Computed values

As_Si substitutional defect at the Σ5 (310)[001] symmetric tilt GB in CoSi2 (fluorite), ground-state solute position, one solute per 0.89 nm² of boundary; DFT (r2SCAN); shortest As–Co interatomic distance involving the solute: 2.24 Å; shortest As–Si interatomic distance involving the solute: 2.41 Å; Bader charge of the As solute: -0.84 e; Voronoi volume of the As solute: 16.0 Å^3